Crystal & Case & Method & Remark & Calculated average energy of the next-to-lowest majority-spin dopant-induced band in the gap, from the valence band edge [eV] & Calculated lower band edge of the next-to-lowest majority-spin impurity band in the gap, above E$_V$ [eV] & Calculated upper band edge of the second-lowest majority-spin defect band in the gap, relative to the valence band top [eV] & Occupation of the second-lowest majority-spin in-gap impurity band [%] & Mn projection of the second majority-spin impurity band up from the bottom of the gap [%] & 2nd-lowest majority-spin in-gap IB weight on Mn's neighbors [%] \\
\hline
Mn-doped 4H-SiC (P6₃mc, 3.0×10²¹ cm⁻³, 6.25% of C sites substituted) & neutral periodic dopants at a hexagonal site (4 Si neighbours), undoped r2SCAN lattice, m site symmetry, no spin-orbit & r²SCAN & not checked against measurements; another form is close in energy, and other methods may prefer it & 1.07 & 0.69 & 1.34 & 100 & 79 & 6 \\